With optB88-vdW, we obtain for ordered GeS₀.₅Se₀.₅ (P4/mmm, tetragonal) a stiffness matrix element C44 of 30.80 GPa, a polycrystalline Poisson's ratio ν (Hill average) of 0.202, a longitudinal sound velocity vl (polycrystalline) of 4.949 km s⁻¹, an isotropic aggregate VS of 3.026 km s⁻¹ and a θD^el of 353.7 K.
With MEAM (force field), we obtain for Pt₂Al₃ (P3̄m1, trigonal) ((0001) biaxial strain, ε = -1.6%) an energy difference ΔE with respect to the unstrained lattice of 8.764 meV per atom and a half-trace of the in-plane stress tensor (compression negative) of -5.511 GPa.
Calculations on Ta₂ZrCN₂ (Cm, monoclinic) (keeping the Ta₂NbCN₂ lattice) with SCAN yield a DOS within ~0.4 eV of EF of 0.374 states/eV per atom.
With PBE+D3, we obtain for CuPt-ordered InAlP2 (R3m) a stiffness matrix element C33 of 142.2 GPa, a stiffness matrix element C44 of 33.05 GPa, a polycrystalline Poisson's ratio ν (Hill average) of 0.276, a Vickers hardness HV from an empirical formula of 5.737 GPa, a longitudinal sound velocity vl (polycrystalline) of 5.800 km s⁻¹ and an isotropic aggregate VS of 3.227 km s⁻¹.
Calculations on WV₃O₈ (Cmmm, orthorhombic) with HSEsol yield a maximum local spin moment of 1.432 μB.
With SevenNet-l3i5 (machine-learned potential), we obtain for Ba2ZrTiO6 (Fm-3m) (at 15 GPa) a volume of 13.1 Å3/atom.
With LDA, we obtain for PbGeO₃ (Cm, monoclinic) (-1% [100] uniaxial strain) a length of lattice vector a of 13.47 angstrom, a unit cell dimension b of 2.966 angstrom, a cell length c of 7.236 angstrom, a mass density of 7.679 g/cm^3, an average nearest-neighbor distance of 1.908 angstrom and a shortest bond length from O to its first coordination sphere of 1.736 angstrom. Experimentally, unstrained PbGeO3 (phase not stated) has a density of 6.54 g/cm³ (single crystal).
Calculations on InNbS₄ (Cmmm, orthorhombic) (P = 6 GPa) with GGA-PBE yield a volume of 21.3 Å3/atom.